According to DFT (PBE), InAlAsSb [P3m1, no. 156] has a lowest optical phonon at the zone centre (negative if imaginary) of 41.05 cm⁻¹.
At the DFT (PBEsol) level, Ta2HfC3 [I4/mmm] shows a lowest optical phonon at the zone centre (negative if imaginary) of 138.8 cm⁻¹.
At the revPBE+D3 level, ordered Mg0.5Zn0.5O [Pmn21, no. 31] shows a lowest optical phonon at the zone centre (negative if imaginary) of 100.7 cm⁻¹.
According to DFT (PBEsol), α-Ga (-2% uniaxial strain along [010]) has a lowest optical phonon at the zone centre (negative if imaginary) of 66.59 cm⁻¹.